{"compound": "Cu2Al5", "space_group": "P-1", "system": "Sn substituting for Al (next to 8 Al and 4 Cu), 1 in 25", "method": "DFT (LDA)", "unit-cell edge length a [Å]": 2.738, "cell parameter along the b axis [Å]": 6.090, "c-axis lattice parameter [Å]": 6.554, "average distance from the dopant site to its 12 nearest neighbors [Å]": 2.808, "lattice volume change on a per-atom basis [%]": 1.909}
{"compound": "MgO", "space_group": "Fm-3m", "system": "(110) facet, film thickness 6.0 Å", "measured": "bulk MgO (magnesia, Fm-3m): band gap = 7.8 eV", "method": "PBE0@PBE", "calculated band-gap energy [eV]": 4.28}
{"compound": "YSc4GaN6", "space_group": "P2/m", "system": "carbon incorporated on the nitrogen sublattice (site 2 of 4), substituted fraction x = 1/12", "method": "SevenNet-l3i5 (machine-learned potential)", "substitution energy E_sub [eV]": 2.98}
{"compound": "ordered Sn1.5Ge0.5C", "space_group": "P3m1", "method": "rev-vdW-DF2", "electronic DOS in a window of about ±0.4 eV centered on the Fermi energy [states/eV per atom]": 0.192}
{"compound": "ordered Hf0.5Zr0.5O2", "space_group": "Pmmn", "system": "(010) facet, film thickness 7.2 Å", "method": "DFT-PBE", "E_surf [J m-2]": 0.92}
{"compound": "MgZnO2", "space_group": "C2/m", "system": "(010) surface, 4.6 Å film", "method": "HSE06@PBE", "remark": "doubtful: the step to a band edge, which was taken from another method's bands, may not hold here", "ionization energy [eV]": 5.88}
{"compound": "AlAs", "system": "thin (10-10)-oriented layer, ~14 Å thick, outermost As replaced by Sb", "method": "LAK", "EA [eV]": 3.48}
{"compound": "MgGaAlO4", "space_group": "Imma", "system": "neutral Al vacancy, 28-atom cell", "method": "DFT-PBEsol", "mean outward displacement of first-shell atoms from the defect site [Å]": 0.244, "largest atomic shift in the host crystal [Å]": 0.273}
{"compound": "Pt8In2As", "space_group": "P4/mmm", "system": "silver incorporated on the platinum sublattice (site 3 of 3), 6.25% Ag doping", "method": "DFT-r2SCAN", "electronic DOS in a window of about ±0.4 eV centered on the Fermi energy [states/eV per atom]": 0.337}
{"compound": "stishovite (SiO2)", "space_group": "P4_2/mnm", "system": "(100) facet, film thickness 12.6 Å", "measured": "SiO2 (amorphous): ionisation energy = 9.4 eV", "method": "DFT-PBEsol", "ionization energy [eV]": 8.55}
{"compound": "rock salt PbTe", "system": "(001) facet, film thickness 6.4 Å", "method": "DFT-PBEsol", "E_surf [J m-2]": 0.19}
{"compound": "ordered W0.5Mo0.5SSe", "space_group": "Cm", "system": "nanosheet, 1L", "method": "r2SCAN+D3(BJ)", "energy of cleavage [J m-2]": 0.45}
{"compound": "Ba2Ag2PBi", "space_group": "P-6m2", "system": "(11-20) facet, film thickness 9.4 Å", "method": "DFT-PBEsol", "calculated Eg (direct) [eV]": 0.541}
{"compound": "NiAs-type ScTe", "space_group": "P63/mmc", "system": "V substituting for Sc, under +1% of biaxial strain in the (0001) plane, 1 in 18", "method": "DFT-HSE06", "total spin moment ms of the cell [Bohr magnetons]": 2.447, "maximum site-projected spin moment [Bohr magnetons]": 2.576}
{"compound": "ordered Cs0.25Rb0.75H", "space_group": "Pm-3m", "system": "sodium incorporated on the cesium sublattice, substituted fraction x = 1/4", "method": "PBE+D3(BJ)", "remark": "doubtful: it includes the strain energy of another functional's geometry", "substitution energy E_sub [eV]": 0.49}
{"compound": "MgCu2ZrC2", "space_group": "P4/mmm", "method": "DFT-PBE", "electronic DOS in a window of about ±0.4 eV centered on the Fermi energy [states/eV per atom]": 0.484}